copper (No. 225), suspended (111)-oriented film, 1.86 nm in thickness,, 9 atomic layers, with 9 H atoms/nm² adsorbed in an ordered layer on the top face, 300 K, current along [10-1], by projection on atomic spheres / DFT (r2SCAN) / ballistic conductance fraction on the H adatoms: 0.6 % / ballistic conductance projected onto layer 1 from the top, normalized to the total: 10.2 % / ballistic conductance projected onto layer 2 from the top, normalized to the total: 10.6 % / ballistic conductance projected onto layer 3 from the top, normalized to the total: 11.1 % / ballistic conductance projected onto layer 4 from the top, normalized to the total: 11.1 % / ballistic conductance projected onto layer 5 from the top, normalized to the total: 11.2 %
Ruddlesden-Popper phase Ba<sub>2</sub>ZrO<sub>4</sub>, stress-free, space group I4/mmm, the ideal Ruddlesden-Popper cell's axes a ≤ b / r²SCAN+rVV10 (remark: functionals give different space groups) / length of lattice vector a: 4.182 angstrom / unit-cell dimension b: 4.182 angstrom / unit-cell edge length c: 13.436 angstrom / volume per formula unit: 117.51 Å^3
free-standing HfO<sub>2</sub> slab (parent phase: polar orthorhombic Pca21, orientation: (100), cation layers: 8), polar axis c, bare / r²SCAN+rVV10 (remark: not checked against measurements) / surface excess stress parallel to the cell edge of length 5.01 Å (positive values indicate tension): 1.35 N/m / surface stress perpendicular to the 5.01 Å cell edge (tensile positive): 1.13 N/m / absolute value of the shear surface stress τ<sub>xy</sub> with x parallel to the 5.01 Å lattice vector: 5.84 N/m
β-Si3N4(0001) with 6.0 NH2 and 6.0 NH per nm², band of the wag of NH2 bonded to Hf and Si (one mode per cell) at the reacting site after the step N-H* + Hf(NEtMe)4 → N-Hf(NEtMe)3* + HNEtMe, 1.5 nm² cell / DFT-PBEsol (remark: not checked against measurements; the product may have lower forms) / per-cell infrared absorption intensity for light polarized normal to the surface: 15 km/mol
the aqueous cleavage of the Si-C bond of Si(OH)2F-CH2SiH3 (a cluster model of SiC or SiCO) by acid hydrolysis with H3O⁺, 3 further explicit waters, etchant at 1 mol/L, direct path with no adduct / LC-ωPBE-D3(BJ)/SMD//B3LYP-D4 (remark: this method missed its lab check; no saddle was found, so a constrained structure stands in for it; probably too high, as the hydronium must stay beside the bond) / Gibbs energy of the second transition state relative to the separated reactants (Si-O forms, Si-C breaks and H transfer, 25 °C): 176.9 kJ/mol
free-standing (111) slab of monoclinic (P21/c) Hf<sub>0.5</sub>Zr<sub>0.5</sub>O<sub>2</sub> with 5 cation layers, Hf and Zr in alternate planes, with 4 HF taken up on each face per 49 Å² cell / one-shot HSE06 on r²SCAN+rVV10 orbitals and geometries (remark: not checked against measurements; sensitive to the arrangement of H; the k-mesh can miss a band edge) / electron affinity E<sub>ea</sub> of the termination with the higher vacuum energy, using the bulk conduction band edge: 2.85 eV / χ (bulk CBM, lower-E<sub>vac</sub> side): 2.79 eV
the reaction AlH2(CH2CHCH2)* → AlH(CH2CHCH2)* + H* on Al/Rh-terminated RhAl(110) / r²SCAN+rVV10//rev-vdW-DF2 (remark: this method puts whole depositions too far uphill) / reaction energy E<sub>rxn</sub>, non-interacting separate adsorbates: -0.13 eV
Mo(110) with adsorbed SiHCl / RPBE//rev-vdW-DF2 (remark: the same calculation in rev-vdW-DF2 missed its lab check) / formation energy taking SiH<sub>4</sub>(g), HCl(g) and H<sub>2</sub>(g) as reference states: -2.15 eV
water molecule taken up intact or as two OH groups by an amorphous oxide of indium, gallium and zinc in the atomic ratio 1:3:6, at a site beside a void where it rests at charge 0 as two hydroxyls, with O bonded to Zn at 1.93 Å, Zn at 1.93 Å, and O bonded to Ga at 1.86 Å, Zn at 1.92 Å, Fermi level at the conduction band minimum, against water vapour / DFT (r2SCAN) (remark: a learned potential made the glass; not checked against measurements, and a related check on crystals missed; without dispersion; one site in one model; includes a lasting rearrangement of the glass) / E^f (q = 0): -1.87 eV
gas-phase dissociative ionization e⁻ + (SiH2O)3 → H5O3Si3 (SMILES O1[SiH]O[SiH2]O[SiH2]1) + H⁺ + 2 e⁻, parent molecule: cyclotrisiloxane / CCSD(T)//ωB97X-D3(BJ) (remark: not checked against measurements) / thermodynamic energy threshold E<sub>thr</sub> at 0 K: 17.65 eV
bare W(110), reaction WOCl4 → WOCl3* + Cl* at a full inhibitor layer of butanethiol (bound by BuSH → C4H9* + S* + ½ H2; 2.7 per nm²), less one molecule per cell,, 1.48 nm² cell / optB88-vdW//r²SCAN+rVV10 (remark: not checked against measurements; an unconfirmed saddle) / apparent barrier (transition state vs. separated reactants): -3.53 eV / reaction barrier from the adsorbed state: 0.03 eV
amorphous Al<sub>2</sub>SiO<sub>5</sub> network, reaction Si-O + H2O → Si-OH + H-O of one molecule with one Si-O bond, at one 1.66 Å bond picked as typical, with the attacked Si bonded to 4 O, and the leaving O to 1 Si and 2 Al at angles of 106° and 116° to the bond / transition-state theory on r²SCAN+rVV10 (remark: not checked against measurements; a learned potential made the glass; other bonds change too; the search is unsure in glasses with a metal; the highest of 2 saddles; includes the molecule's move from another atom, where it may react more easily; rough, as the saddle's unstable mode wasn't resolved; the attacked bond doesn't fully break; a higher saddle may lie on the way; no tunnelling or back reaction) / log10 of the rate constant in s⁻¹ from the pre-reaction complex at 400 °C: -2.4 / log10 of the rate constant in s⁻¹ from the pre-reaction complex at 900 °C: 4.5
amorphous 2:1:2 indium-gallium-zinc oxide, O atom (bonded to 1 In, 1 Ga and 1 Zn at 1.89 to 2.10 Å), defect-free, quenched sample 2 / DFT (r2SCAN) (remark: such values missed their lab check; a learned potential made the glass) / ¹⁷O C_Q: 5.58 MHz / asymmetry parameter η of the electric field gradient tensor: 0.62
a-InGaZnO<sub>4</sub> at a low density of 5.53 g/cm³, O atom (bonded to 1 In, 1 Ga and 1 Zn; 3.32 Å from the defect) at interstitial H (charge -1; as H on metal; nearest metals In at 1.9 Å, In at 2.0 Å, In at 3.6 Å, In at 3.7 Å and In at 3.7 Å) / DFT (r2SCAN) (remark: such values missed their lab check; a learned potential made the glass; usually not the lowest form at this charge) / ¹⁷O C_Q: -5.46 MHz / asymmetry parameter η of the electric field gradient tensor: 0.84
gas-phase reaction FeCpCl(CO)2 → FeCp(CO)2 + Cl / PBE0-D3(BJ) / Fe-Cl bond distance to the departing ligand in the reactant complex: 2.261 angstrom / total bond order to the leaving ligand (Wiberg-Mayer analysis): 0.51 / relaxed force constant of the bond that breaks: 172 N/m / q<sub>Bader</sub>(LG), reactant (LG = leaving group): -0.58 e / D<sub>e</sub> to unrelaxed fragments: 301 kJ mol⁻¹
nickeline (nickel monoarsenide), r2SCAN structure / PBEsol + Boltzmann transport with a constant mean free path (remark: the same calculation in r2SCAN missed its lab check; the lattice has imaginary phonons at 295 K in one or more functionals; the mean Hall coefficient's sign depends on the scattering that is assumed) / ordinary Hall coefficient for B ∥ a and ω<sub>cτ</sub> ≪ 1 at 295 K (R<sub>H</sub> < 0 for electrons): -0.020 ×10⁻¹⁰ m³/C / ordinary Hall resistivity per unit field ρ<sub>H</sub>/B at 295 K for weak B along c (negative for electron-like conduction): -1.34 ×10⁻¹⁰ m³/C / orientationally averaged weak-field ordinary Hall coefficient at 295 K: -0.459 ×10⁻¹⁰ m³/C